- conversion of Ta(CH3CH(CH2)CH3)(CH3)3Cl* + H* to Ta(CH3)3Cl* + CH3CH(CH3)CH3* over the Al-terminated (110) surface of Al3Ta: rev-vdW-DF2 stretched Ta-C bond length in the TS geometry (bond breaking) 2.60 angstrom, C-H bond length in the transition state (forming bond) 1.51 angstrom, TS imaginary mode frequency with a frozen slab (absolute value) 959 cm^-1, Bader charge on the adsorbate in the transition state (net) -1.88 e, ΔZPE‡ (forward) 0.02 eV